First-principles data

With r2SCAN+U, we obtain for CH3CeO7S (P41, #76) an average QTAIM charge of Ce of 2.36 e, an average QTAIM charge of H of 0.46 e, an average QTAIM charge of C of 1.69 e, an average QTAIM charge of S of 4.11 e and an average QTAIM charge of O of -1.36 e.

With r²SCAN, we obtain for Al4Mn3 (C2/m, #12) an average QTAIM charge of Mn of -0.45 e and an average QTAIM charge of Al of 0.34 e.

Calculations on Cu2CdSnSe2S2 (C2) with r²SCAN yield an average QTAIM charge of Cu of 0.49 e, an average QTAIM charge of Cd of 0.86 e, an average QTAIM charge of Sn of 1.36 e, an average QTAIM charge of Se of -0.72 e and an average QTAIM charge of S of -0.87 e.

With r2SCAN+rVV10, we obtain for AuBa2P3 (Fmmm, #69) an average QTAIM charge of Ba of 1.37 e, an average QTAIM charge of Au of -0.56 e and an average QTAIM charge of P of -0.73 e.

With r²SCAN, we obtain for Ti2Ni3Al (P4/mmm) an average QTAIM charge of Ti of 1.36 e, an average QTAIM charge of Ni of -1.44 e and an average QTAIM charge of Al of 1.60 e.

With r²SCAN, we obtain for TiCuSn (P63/mmc) an average QTAIM charge of Ti of 1.14 e, an average QTAIM charge of Cu of -0.53 e and an average QTAIM charge of Sn of -0.61 e.

With r²SCAN, we obtain for barium divanadate (Ba2V2O7) (C2/m, #12) an average QTAIM charge of Ba of 1.68 e, an average QTAIM charge of V of 2.26 e and an average QTAIM charge of O of -1.12 e.

Calculations on Mg5Au6Ge (Cmmm) with r²SCAN yield an average QTAIM charge of Mg of 1.63 e, an average QTAIM charge of Au of -1.39 e and an average QTAIM charge of Ge of 0.17 e.

With r2SCAN+rVV10, we obtain for As2Ba5OSe (Cmc21, #36) an average QTAIM charge of Ba of 1.33 e, an average QTAIM charge of As of -1.89 e, an average QTAIM charge of O of -1.44 e and an average QTAIM charge of Se of -1.44 e.

Calculations on AgAuCu (C2/m, #12) with r²SCAN yield an average QTAIM charge of Cu of 0.25 e, an average QTAIM charge of Ag of 0.11 e and an average QTAIM charge of Au of -0.36 e.

With r²SCAN, we obtain for HfMg2Rh4Ti (P4/mmm, #123) an average QTAIM charge of Mg of 1.58 e, an average QTAIM charge of Hf of 1.64 e, an average QTAIM charge of Ti of 1.51 e and an average QTAIM charge of Rh of -1.58 e.

With r2SCAN+rVV10, we obtain for AsCuS (R-3m, #166) an average QTAIM charge of Cu of 0.60 e, an average QTAIM charge of As of 0.10 e and an average QTAIM charge of S of -0.69 e.

Calculations on CrPt12Y3 (P4/mmm, #123) with r²SCAN yield an average QTAIM charge of Y of 1.80 e, an average QTAIM charge of Cr of 1.19 e and an average QTAIM charge of Pt of -0.55 e.

With r2SCAN+rVV10, we obtain for Ca2RhSi (R3m) an average QTAIM charge of Ca of 1.03 e, an average QTAIM charge of Rh of -1.92 e and an average QTAIM charge of Si of -0.14 e.

With r²SCAN, we obtain for Co2Ga5Y4 (P2/m, #10) an average QTAIM charge of Y of 1.54 e, an average QTAIM charge of Co of -1.05 e and an average QTAIM charge of Ga of -0.81 e.

With r2SCAN+rVV10, we obtain for Br11Hg5K (C2/m, #12) an average QTAIM charge of K of 0.88 e, an average QTAIM charge of Hg of 0.71 e and an average QTAIM charge of Br of -0.40 e.

Calculations on Pa2S5 (C2/c) with r²SCAN yield an average QTAIM charge of Pa of 2.35 e and an average QTAIM charge of S of -0.94 e.

With r²SCAN, we obtain for In3MgPd2 (Cmcm, #63) an average QTAIM charge of Mg of 1.57 e, an average QTAIM charge of Pd of -1.12 e and an average QTAIM charge of In of 0.22 e.

With r²SCAN, we obtain for CrN4NaPu2 (Cmcm, #63) an average QTAIM charge of Na of 0.87 e, an average QTAIM charge of Cr of 1.48 e, an average QTAIM charge of Pu of 1.93 e and an average QTAIM charge of N of -1.55 e.

Calculations on Br6MnNp (R-3, #148) with r2SCAN+U yield an average QTAIM charge of Mn of 1.39 e, an average QTAIM charge of Np of 2.18 e and an average QTAIM charge of Br of -0.59 e.

Calculations on Cd2MgMnTe4 (Pmm2, #25) with r2SCAN+rVV10 yield an average QTAIM charge of Mg of 1.60 e, an average QTAIM charge of Cd of 0.61 e, an average QTAIM charge of Mn of 0.98 e and an average QTAIM charge of Te of -0.95 e.

With r²SCAN, we obtain for O12Pt2Y5 (C2/m, #12) an average QTAIM charge of Y of 2.25 e, an average QTAIM charge of Pt of 1.72 e and an average QTAIM charge of O of -1.22 e.

Calculations on C6H2CdN2O4 (P21/c, #14) with r2SCAN+rVV10 yield an average QTAIM charge of Cd of 1.41 e, an average QTAIM charge of C of 0.97 e, an average QTAIM charge of O of -1.24 e, an average QTAIM charge of N of -1.28 e and an average QTAIM charge of H of 0.13 e.

With r²SCAN, we obtain for BCV2 (Cmcm, #63) an average QTAIM charge of V of 1.38 e, an average QTAIM charge of B of -1.04 e and an average QTAIM charge of C of -1.72 e.

Calculations on TiNi9Si2 (P4/mmm) with r²SCAN yield an average QTAIM charge of Ti of 1.45 e, an average QTAIM charge of Ni of -0.26 e and an average QTAIM charge of Si of 0.43 e.

Calculations on manganese disilicide (MnSi2) (P4/mmm, #123) with r²SCAN yield an average QTAIM charge of Mn of -0.12 e and an average QTAIM charge of Si of 0.06 e.

With r²SCAN, we obtain for CoGaMn4N2 (P-6m2, #187) an average QTAIM charge of Mn of 0.95 e, an average QTAIM charge of Co of -0.38 e, an average QTAIM charge of Ga of -0.37 e and an average QTAIM charge of N of -1.52 e.

Calculations on Br2FNd (R3m, #160) with r2SCAN+rVV10 yield an average QTAIM charge of Nd of 2.19 e, an average QTAIM charge of Br of -0.68 e and an average QTAIM charge of F of -0.84 e.

Calculations on Ba4Bi3O12Sc (Im-3m, #229) with r²SCAN yield an average QTAIM charge of Ba of 1.60 e, an average QTAIM charge of Bi of 2.36 e, an average QTAIM charge of Sc of 2.10 e and an average QTAIM charge of O of -1.30 e.

With r2SCAN+rVV10, we obtain for CsYP2Se5S2 (C2) an average QTAIM charge of Cs of 0.84 e, an average QTAIM charge of Y of 1.98 e, an average QTAIM charge of P of 0.85 e, an average QTAIM charge of Se of -0.54 e and an average QTAIM charge of S of -0.92 e.

Calculations on NiTi2S4 (Fd-3m) with r²SCAN yield an average QTAIM charge of Ni of 0.54 e, an average QTAIM charge of Ti of 1.78 e and an average QTAIM charge of S of -1.03 e.

With r²SCAN, we obtain for AmCa2O6Sb (Pc, #7) an average QTAIM charge of Ca of 1.59 e, an average QTAIM charge of Am of 2.09 e, an average QTAIM charge of Sb of 3.03 e and an average QTAIM charge of O of -1.38 e.